DFT results

## PbBi(110) (space group P4/mmm), 10.0 Å film
PW91 results
remark: doubtful: it includes the strain energy of another functional's geometry
surface energy: 0.33 J/m²

## vacancy-ordered double perovskite Rb2SnCl6(111), 11.7 Å film
PBEsol results
surface energy: 0.06 J/m²